{"compound": "Sb2S2Se", "space_group": "R-3m", "system": "-0.75% biaxial strain in the (0001) plane", "method": "HSE06+D3", "remark": "without LO-TO splitting", "highest zone-center phonon [cm⁻¹]": 299}
{"compound": "KLaF4 (potassium lanthanum fluoride)", "space_group": "P4/mmm, no. 123", "method": "DFT (r2SCAN)", "remark": "without LO-TO splitting", "highest zone-center phonon [cm⁻¹]": 371}